DFT results

Task: estimate the BEEF-vdW result for neutral B_As (site 2 of 6) in GaBAs2 (P3m1) (48 atoms/cell).
Answer: computed gap between filled and empty levels 0.000 eV

Task: estimate the rev-vdW-DF2 result for As_Se (next to 6 Pb) in MgPb5SSe5 (P2/m) (1/10 substitution).
Answer: computed gap between filled and empty levels 0.000 eV

Task: estimate the DD-r2SCANH result for Bi substituting for Se (next to 4 Zn) in Cd2Zn2SSe3 (P3m1) (1 in 12).
Answer: computed gap between filled and empty levels 0.000 eV

Q: What does PBEsol give for GaBP2 (P3m1)?
A: The computed gap between filled and empty levels is 0.025 eV.